Computed values

According to r2SCAN+rVV10, C8H11FeO5 (P21/m) has a highest phonon frequency of 3776 cm-1.

According to r2SCAN+U, BaF6Mo (P-1) has a highest phonon frequency of 631 cm-1, a highest longitudinal phonon frequency at gamma of 631 cm-1, a mean phonon frequency of 258 cm-1, a Debye temperature of the mean phonon frequency of 495 K, a widest phonon gap of 150 cm-1 and a zero point energy of 48.0 meV/atom.

At the r²SCAN level, SScSe (P-1) shows a highest phonon frequency of 360 cm-1, a highest longitudinal phonon frequency at gamma of 358 cm-1, a mean phonon frequency of 189 cm-1, a Debye temperature of the mean phonon frequency of 362 K, a widest phonon gap of 0 cm-1 and a zero point energy of 35.1 meV/atom.

According to r²SCAN, Cu2InZr2 (P42/mnm) has a highest phonon frequency of 243 cm-1, a mean phonon frequency of 150 cm-1, a Debye temperature of the mean phonon frequency of 287 K, a widest phonon gap of 0 cm-1, a zero point energy of 27.8 meV/atom and an isochoric specific heat at 298 K of 0.280 J/(g K).

At the r²SCAN level, BrCa2H3 (P-3m1) shows a highest phonon frequency of 1149 cm-1, a highest longitudinal phonon frequency at gamma of 1149 cm-1, a mean phonon frequency of 510 cm-1, a Debye temperature of the mean phonon frequency of 978 K, a widest phonon gap of 225 cm-1 and a zero point energy of 94.8 meV/atom.

According to r2SCAN+rVV10, AsBa2P (Cm) (remark: may be too low, without LO-TO splitting) has a highest phonon frequency of 325 cm-1.

At the r²SCAN level, SrMgSn(PO4)2 (P-1) shows a highest phonon frequency of 1178 cm-1, a highest longitudinal phonon frequency at gamma of 1176 cm-1, a mean phonon frequency of 445 cm-1, a Debye temperature of the mean phonon frequency of 854 K, a widest phonon gap of 262 cm-1 and a zero point energy of 82.8 meV/atom.

According to r2SCAN+U, Co3F8Ni (P1) has a highest phonon frequency of 647 cm-1, a highest longitudinal phonon frequency at gamma of 646 cm-1, a mean phonon frequency of 259 cm-1, a Debye temperature of the mean phonon frequency of 498 K, a widest phonon gap of 65 cm-1 and a zero point energy of 48.2 meV/atom.